Calculated properties

| Compound | Space group | Theory | Result |
|---|---|---|---|
| orthorhombic Ca4PdAu3 | Pmm2, No. 25 | r2SCAN | formation energy -0.82 eV per atom |
| monoclinic C6H18N2O10Te2V2 | P2_1/c, No. 14 | r²SCAN+U+rVV10 | net magnetic moment 0.00 μB per atom |
| monoclinic K2CuHCl6 | P2_1/c, No. 14 | r²SCAN+rVV10 | electrons per atom (filled shells, K 3p) 6.0; band centre from the valence band top (filled shells, K 3p) -11.43 eV; electrons per atom (filled shells, Cu 3d) 9.3; band centre from the valence band top (filled shells, Cu 3d) -2.67 eV; electrons per atom (filled shells, H 1s) 0.5; band centre from the valence band top (filled shells, H 1s) -4.79 eV |
| monoclinic BaVF5 | C2/c, No. 15 | r²SCAN+U shifted to the HSE06 gap | onset of direct absorption at 1 per μm 6.28 eV; computed onset above band gap 2.60 eV; onset of direct absorption at 10 per μm 7.39 eV; direct absorption at 589 nm 0.00 per μm; efficiency of an ideal solar cell 0.5 μm thick by direct absorption 0.1 % |